DFT results

We ran r2SCAN+rVV10 on lanthanum-doped Al0.67Sc0.33N, rocksalt phase, doping level 4.17% of cation sites (stress-free, one quasi-random Al30Sc16La2N48 cell) (remark: this method missed its lab check) and found that its energy relative to the wurtzite phase is 218.4 meV per formula unit.

When zb-GaN:B with B on 4.17% of cation sites (stress-free, one quasi-random Ga46B2N48 cell) is calculated with r2SCAN (remark: not checked against measurements), the energy relative to the wurtzite phase is 11.2 meV per formula unit.